First-principles data

scalar-relativistic r²SCAN predicts that the beryllium–xenon neutral-atom pair in isolation (lowest electronic state found) has an excitation energy from the lowest to the next electron configuration found at 0.15 Å of 0.65 eV, an excitation energy from the lowest to the next electron configuration found at 0.2 Å of 0.71 eV, an excitation energy from the lowest to the next electron configuration found at 0.3 Å of 0.93 eV, an excitation energy from the lowest to the next electron configuration found at 0.35 Å of 0.32 eV, an excitation energy from the lowest to the next electron configuration found at 0.45 Å of 0.06 eV and an excitation energy from the lowest to the next electron configuration found at 0.5 Å of 0.38 eV.
optB86b-vdW on r²SCAN geometries predicts that solute Rh atoms in cubic NiAl (Pm-3m, no. 221) (rich limits set by the pure elements or spontaneous vacancies, ignoring other compounds) (remark: the same calculation in r2SCAN missed its lab check; this route is in doubt) has an activation energy for Al-vacancy-mediated diffusion at equilibrium under Ni-rich conditions, referenced to the most stable site of 3.02 eV and an activation energy for Al-vacancy-mediated diffusion at equilibrium under Al-rich conditions, referenced to the most stable site of 6.21 eV.
transition-state theory on r²SCAN+rVV10 gives the reaction MoCl5 → MoCl4* + Cl* at a full inhibitor layer of pyridine (bound by pyridine → C5H4N* + ½ H2; 4.6 per nm²) on bare Mo(110) (1.54 nm² cell, gas at 10 Pa) (remark: not checked against measurements; each molecule is taken to wait as the bound ion; other bonds change too; the adsorbed precursor is ionized, so this holds only at about one per cell; the product can fall back, so it assumes a further step that takes 1 s; with estimated vibrations) a log10 of the site-normalized net reaction rate in s⁻¹ at 250 °C, with competing channels neglected of -3.0, a log10 of the site-normalized net reaction rate in s⁻¹ at 400 °C, with competing channels neglected of -2.6 and a log10 of the site-normalized net reaction rate in s⁻¹ at 550 °C, with competing channels neglected of -2.4.
RPBE//r²SCAN+rVV10 gives the reaction 1/2 Cl2(g) → Cl(surface) on initially bare Pt(110), after adsorbing 18.4 Cl per nm² (0.87 nm² cell) (remark: r2SCAN+rVV10 missed its lab check; a rebuilt layer, which a real surface needn't reach; its electronic state is in doubt; r2SCAN+rVV10's magnetism here may be an artefact) an average reaction energy from zero to this coverage of -0.75 eV and an average ΔE of reaction over the coverage range from 13.8 per nm² to the present coverage of -0.55 eV.
a collision-limit estimate on r²SCAN-D4//PBE0-D3(BJ) gives the gas-phase reaction YCp3(NH2Me) → YCp3 + MeNH2 (remark: not checked against measurements) a maximum possible log10 k∞ at 200 °C, k∞ in s⁻¹ of 8.7, a maximum possible log10 k∞ at 300 °C, k∞ in s⁻¹ of 10.2 and a maximum possible log10 k∞ at 400 °C, k∞ in s⁻¹ of 11.3.
RPBE//rev-vdW-DF2 gives CH3CHNHCH3 adsorbed on Co/Si-terminated CoSi2(110) (remark: the same calculation in rev-vdW-DF2 missed its lab check) a ΔE_form with CH4, NH3 and H2 gases as the energy reference of 2.87 eV.
harmonic transition-state theory on optB88-vdW//rev-vdW-DF2 predicts that the reaction NiCp2* → Ni(Cp)* + (Cp)* on Ni/Si-terminated NiSi(111) (remark: the same calculation in rev-vdW-DF2 missed its lab check on barriers; the saddle has no imaginary mode on a rigid slab; the saddle is mainly another motion than the bond's breaking) has a 200 °C forward rate constant, log10(k/s⁻¹) of -0.7, a 300 °C forward rate constant, log10(k/s⁻¹) of 1.7, a 400 °C forward rate constant, log10(k/s⁻¹) of 3.4, a base-10 logarithm of the per-site reverse rate constant in s⁻¹ at 300 °C and unit coverages of -20.2 and a log₁₀ of the surface reaction probability per collision from the gas phase at 300 °C of -1.0.
HSE06-D3(BJ)//r²SCAN+rVV10 gives the etch step (*Si)GeF3 + HF(g) + H2O(g) → *SiH + GeF4(g) + H2O(g) (HF breaking the last Ge-Si back bond, with H2O as the proton's relay; once the site has reacted with 2 HF) on Si0.5Ge0.5(100)(2×1) with one H per dimer atom (at a site where one Ge atom starts bonded to F at 1.72, F at 1.74, F at 1.74, Si at 2.39 Å, 1.22 nm² cell) (remark: not checked against measurements; one random arrangement of the alloy) an E_ads of both molecules together before reaction (negative if bound) of -0.75 eV, a ΔEr from isolated reactants to desorbed products of 0.39 eV, a reaction energy before product desorption, relative to the separated reactants of 0.43 eV and a ΔE_des for both gaseous products of -0.04 eV.
r2SCAN gives In interstitial in carbon-doped oxide (SiCOH) with CH3:Si = 2:3 (charge +1, mean over cells) (remark: the glass is a bond-switching model) a Bader net charge qB of In at the top of the migration barrier of 0.88 e, a total magnetisation at the diffusion saddle point of 0 μB, a closest-atom distance from In in the transition-state configuration for migration of 2.46 Å and a distortion energy of the amorphous matrix at the saddle point for migration of 0.57 eV.
DD-RSH-CAM gives Br on O's site in β-Ga2O3 (C2/m) (on the 4i site with 3 Ga neighbours at a mean 1.91 Å) (remark: the carriers may be the host's own; a charge may not be stable; this method missed its lab check on levels) a ZPL (e⁻ capture at q = +2) of 4.91 eV, a structural relaxation energy after a defect of charge +2 captures an electron of 1.19 eV, a ⟨ħω⟩ (e⁻ capture, initial q = +2) of 47 meV, a lower bound on the Huang–Rhys factor S for electron capture in charge state +2 of 25.2, a classical activation energy for non-radiative electron capture by a centre of charge +2 of 2.92 eV and a photoluminescence peak energy for radiative recombination of a conduction-band electron with the defect in charge state +2 of 3.73 eV.
HSE06 gives a single H trapped at an O vacancy in amorphous In–Ga–O with an In:Ga cation ratio of 2:1 (remark: a learned potential made the glass; not checked against measurements; in r2SCAN it would probably ionise first at some sites) a SD over sites of the lowest one-hop barrier, H moving among the metal atoms, q = +1 of 0.66 eV and a site-to-site standard deviation of the minimum single-hop barrier from metal-bound H to a hydroxyl, q = +1 of 0.35 eV.
r²SCAN+rVV10//rev-vdW-DF2 predicts that TiCpCl3 adsorbed on Si-terminated TiSi(210) (axes b < c < a) (remark: the same calculation in rev-vdW-DF2 missed its lab check) has an E_ads (negative if bound) of -2.08 eV and a formation energy referenced to solid Ti and gas-phase CH4, HCl and H2 of -0.52 eV.
r²SCAN with spin–orbit coupling predicts that cubic LuPb3 (Pm-3m, no. 221) (r2SCAN structure) has an average Fermi velocity of 7.64 ×10⁵ m/s.
RPBE on r²SCAN+rVV10 geometries gives individual Re atom on a free-standing 1H-MoS2 monolayer in which O occupies one S site of the upper S plane (remark: not checked against measurements; a trap on the path costs more to leave; from below, a trap on the path costs more to leave) a permeation barrier through the sheet from the upper side, relative to the adsorption site where the atom lands of 1.75 eV and a permeation barrier through the sheet from the lower side, relative to the adsorption site where the atom lands of 1.75 eV.
RPBE//rev-vdW-DF2 predicts that the reaction CHNH2* → CHNH* + H* on Si-terminated C49-TiSi2(021) (axes a < c < b) (remark: not checked against measurements) has a reaction energy with each species adsorbed separately of -0.28 eV.
ωB97M-V/SMD//B3LYP-D4 predicts that the fourth transition state in the aqueous cleavage of the Si-O bond of Si(OH)F2-OSiH3 (a cluster model of SiO2) by HF2⁻ (3 further explicit waters, etchant at 1 mol/L, associative path; at this point: Si-O breaks) has a Si-O Wiberg bond order (bond to the leaving group) of 0.07, an IAO net charge q(Si) of the central atom of 2.03 e and an intrinsic atomic orbital (IAO) charge of the departing oxygen of -0.90 e.